{"compound": "cubic ScLiCs2F6", "space_group": "Fm-3m", "method": "HSE06", "theoretical least direct gap [eV]": 9.23, "density [g/cm³]": 4.33}
{"compound": "cubic BiLa2CsO6", "space_group": "F-43m", "method": "HSE06", "theoretical least direct gap [eV]": 4.14}
{"compound": "orthorhombic Lu2H2TeSe", "space_group": "Pmc21", "method": "HSE06", "theoretical least direct gap [eV]": 2.41}
{"compound": "tetragonal CuMn2KAs2", "space_group": "I41md", "method": "r2SCAN", "theoretical least direct gap [eV]": 0.97}
{"compound": "orthorhombic BeP2O5F2", "space_group": "Pbcm", "method": "HSE06", "theoretical least direct gap [eV]": 7.74}
{"compound": "MgGaAlO4", "space_group": "Imma", "method": "HSE06", "theoretical least direct gap [eV]": 5.30}
{"compound": "Hf2SnSe5", "space_group": "Pmmn", "method": "HSE06", "theoretical least direct gap [eV]": 1.70}
{"compound": "Rb10Cd2O7", "space_group": "R-3", "method": "r2SCAN", "theoretical least direct gap [eV]": 1.23}